DFT results

We ran HSE06-D3(BJ)//r2SCAN+rVV10 with a ωB97M-V cluster correction on the etch step (*O)2SiF2 + H2S(g) → (*O)SiF2(SH) + *OH (H2S breaking the Si-O back bond; once the site has reacted with 1 HF) on SiO2 (amorphous, OH surface density 4.1/nm²) (cleavage of the 1.61 Å bond of the Si initially coordinated by F at 1.57 and 1.58 Å and O at 1.60 and 1.61 Å, cell area 1.45 nm²) (remark: not checked against measurements; one patch of a glass that a learned potential made; one site of one small amorphous model; the surface is metastable, as it has a lower form) and found that its pre-reaction adsorption energy (negative = favorable) is -0.42 eV and its reaction energy from separated reactants to product is 0.32 eV. When the reaction SiHCl3(g) → SiHCl2* + Cl* (dissociative adsorption) at the two atoms of one dimer (bare Si and bare Si) on chlorine-passivated (2×1) reconstruction of the silicon (001) surface, outside the reaction site (2.36 nm² surface cell) is calculated with HSE06-D3(BJ)//r2SCAN+rVV10 (remark: not checked against measurements), the adsorption energy prior to reaction, negative for binding is -0.78 eV and the reaction energy relative to the separated reactants is -2.35 eV.